Computed values

ZrMn₆Ge₆ (101̄1) (P6/mmm, No. 191), 11.5 Å thick
functional: PBEsol
magnetic moment per atom: 0.94 μ_B/atom

Fe₂Ir₃ (101̄1) (R3̄m, No. 166), 6.9 Å thick
functional: r2SCAN
magnetic moment per atom: 1.42 μ_B/atom

LiFeHfTiO₆ (R3, No. 146)
functional: HSE06
magnetic moment per atom: 0.50 μ_B/atom

CrIr₂, (001) thin film, thickness ≈ 8 Å, indexed as {0001} in the underlying hexagonal cell, Pd substituted for the outermost Ir
functional: PBEsol
magnetic moment per atom: 0.32 μ_B/atom

MnAu2Zn, (110) film, about 9 Å thick, with Ag for the outermost Au
functional: r2SCAN
magnetic moment per atom: 1.13 μ_B/atom

Sc₃Ir₂Co (P3̄m1, No. 164)
functional: PBEsol
magnetic moment per atom: 0.05 μ_B/atom

CoCuAl₅ (R3m, No. 160)
functional: PBEsol
magnetic moment per atom: 0.08 μ_B/atom

La₂PtPd, (112̄0) thin film, approx. thickness: 8 Å, orientation: {110} (parent cubic basis), substitution: Gd for outermost La
functional: PBEsol
magnetic moment per atom: 1.79 μ_B/atom

Mn₃Fe (100) (I4/mmm, No. 139), 3.5 Å thick
functional: PBEsol
remark: doubtful
magnetic moment per atom: 2.39 μ_B/atom

Zr₂VSe₆ (R3̄, No. 148)
functional: MS-B86bl
magnetic moment per atom: 0.13 μ_B/atom

Ti₄RhCo (101) (P4/mmm, No. 123), 11.4 Å thick
functional: LDA
magnetic moment per atom: 0.00 μ_B/atom

MnCoGe (101̄0) (P6₃/mmc, No. 194), 13.9 Å thick
functional: HSE06
magnetic moment per atom: 1.55 μ_B/atom

Y₃TiO₆ (R3, No. 146)
functional: HSE06
magnetic moment per atom: 0.10 μ_B/atom

Tl2MnBr2Cl4 (I4/mmm)
functional: r2SCANh
magnetic moment per atom: 0.33 μ_B/atom

Mo4AlS8 (I-4m2)
functional: HISS
magnetic moment per atom: 0.08 μ_B/atom

CoAuIn (112̄0) (P3m1, No. 156), 8.9 Å thick
functional: PBEsol
magnetic moment per atom: 0.49 μ_B/atom